According to r2SCAN, C at the Σ5 (310)[001] symmetric tilt grain boundary in bcc Mo (interstitial solute, areal density 6.37 nm⁻²) (remark: the solute changed the boundary's structure) has a smallest distance between an carbon atom and any molybdenum atom of 2.23 Å, a Bader charge on the carbon solute of -1.49 e and an extra boundary-normal displacement of the grains compared with the clean boundary (positive = expansion) of 0.17 Å.